Compound; Space group; System; Functional; Remark; Result
Zn2AsBr; R3m, No. 160; applied [0001]–[1-100] shear of +2.25%; AM05; -; "energy relative to the unstrained structure 0.167 meV per atom; shear stress 0.062 GPa"
ZnPbO2 (zinc lead oxide); P4mm, No. 99; ε = +2% along [100], all other strain components zero; optB88-vdW; -; "energy relative to the unstrained structure 2.350 meV per atom; tension-positive uniaxial stress 2.301 GPa"
zinc-blende cadmium(II) telluride; -; ε = -4.5% along [111], all other strain components zero; DFT-PBE; -; "energy relative to the unstrained structure 14.22 meV per atom; tension-positive uniaxial stress -2.831 GPa"
Ta3AlC2 MAX phase; -; +2.4% (10-10) biaxial strain; PET-OMat-S (machine-learned potential); -; "energy relative to the unstrained structure 19.16 meV per atom; average in-plane normal stress (+ tensile, − compressive) 9.154 GPa"
FeB-type titanium monosilicide; -; ε = +2% along [001], all other strain components zero; MACE-MPA-0 (machine-learned potential); -; "energy relative to the unstrained structure 4.827 meV per atom; tension-positive uniaxial stress 5.172 GPa"
ScAlGa2N4; R3m; +0.8% biaxial strain in the (0001) plane; PET-MAD-S 1.6 (machine-learned potential); -; "energy relative to the unstrained structure 2.214 meV per atom; average in-plane normal stress (+ tensile, − compressive) 4.587 GPa"
ordered Ge0.625Si0.375; P3m1, No. 156; +3.6% uniaxial strain parallel to [1-100]; GFN1-xTB (tight binding); -; "energy relative to the unstrained structure 9.364 meV per atom; tension-positive uniaxial stress 3.532 GPa"
intermetallic Cu2AuIn2; P3m1, No. 156; -1% (10-10) biaxial strain; PET-OMAD-S (machine-learned potential); -; "energy relative to the unstrained structure 1.571 meV per atom; average in-plane normal stress (+ tensile, − compressive) -1.435 GPa"
In3Ga3Al2As8; P3m1; -2.4% biaxial strain in the (0001) plane; PET-OMat-S (machine-learned potential); -; "energy relative to the unstrained structure 11.94 meV per atom; average in-plane normal stress (+ tensile, − compressive) -3.188 GPa"
zinc monoxide; -; freestanding sheet, under an in-plane biaxial strain of +0.75%; PBE+D4+U; -; "energy relative to the unstrained structure 2.138 meV per atom; average in-plane stress (tensile positive) 1.258 N/m"
Ta2O5; Pmm2; +3% biaxial strain in the (001) plane; SevenNet-0 (machine-learned potential); doubtful; "energy relative to the unstrained structure 30.15 meV per atom; average in-plane normal stress (+ tensile, − compressive) 11.99 GPa"
SrCaMn2Bi4; P4mm; -2.4% uniaxial strain along [100]; PET-OMat-S (machine-learned potential); not the ground state; "energy relative to the unstrained structure 2.419 meV per atom; tension-positive uniaxial stress -1.026 GPa"
ordered AlAs0.5P0.5; P3m1, No. 156; +3% (10-10) biaxial strain; PBE+D3; -; "energy relative to the unstrained structure 19.05 meV per atom; average in-plane normal stress (+ tensile, − compressive) 4.497 GPa"
In6Sb5N; P31m, No. 157; -3.6% (0001) biaxial strain; PET-OMAD-S (machine-learned potential); -; "energy relative to the unstrained structure 24.56 meV per atom; average in-plane normal stress (+ tensile, − compressive) -3.709 GPa"
Ba2LaAg3O6 (barium lanthanum silver oxide); P4/mmm, No. 123; +4.5% (110) biaxial strain; SevenNet-0 (machine-learned potential); -; "energy relative to the unstrained structure 23.16 meV per atom; average in-plane normal stress (+ tensile, − compressive) 4.370 GPa"
Sr2ZnMoO6; Fm-3m; +1.5% biaxial strain in the (110) plane; MACE-MPA-0 (machine-learned potential); -; "energy relative to the unstrained structure 4.198 meV per atom; average in-plane normal stress (+ tensile, − compressive) 3.376 GPa"
Hf2ZrTiN4; P2/m; -1.5% biaxial strain in the (001) plane; PET-OMat-S (machine-learned potential); -; "energy relative to the unstrained structure 6.670 meV per atom; average in-plane normal stress (+ tensile, − compressive) -6.406 GPa"
Ca2CuO2Cl2; I4/mmm; +3.6% shear strain between [110] and [001]; MACE-MPA-0 (machine-learned potential); -; "energy relative to the unstrained structure 1.581 meV per atom; shear stress 0.834 GPa"
wurtzite aluminum monophosphide; P63mc, No. 186; applied [11-20]–[0001] shear of +2.25%; MACE-MPA-0 (machine-learned potential); -; "energy relative to the unstrained structure 1.196 meV per atom; shear stress 0.818 GPa"
K5CuSe3; P-62m; +1.5% biaxial strain in the (0001) plane; PET-OMat-S (machine-learned potential); -; "energy relative to the unstrained structure 2.286 meV per atom; average in-plane normal stress (+ tensile, − compressive) 0.644 GPa"
kesterite copper zinc tin sulphide; -; +0.8% (001) biaxial strain; DFT-PBEsol; -; "energy relative to the unstrained structure 0.565 meV per atom; average in-plane normal stress (+ tensile, − compressive) 0.661 GPa"
Ba2TiSnO6 (barium titanium tin oxide); P4/mmm, No. 123; -1.5% (001) biaxial strain; DFT-PBEsol; -; "energy relative to the unstrained structure 6.739 meV per atom; average in-plane normal stress (+ tensile, − compressive) -5.288 GPa"
ZrSi5N8; I-4, No. 82; -0.75% (001) biaxial strain; DFT (LDA); -; "energy relative to the unstrained structure 0.977 meV per atom; average in-plane normal stress (+ tensile, − compressive) -1.940 GPa"
W2MoSi6 (tungsten molybdenum silicide); C222, No. 21; +0.5% (001) biaxial strain; PBE0; doubtful: it includes the strain energy of another functional's geometry; energy relative to the unstrained structure 1.497 meV per atom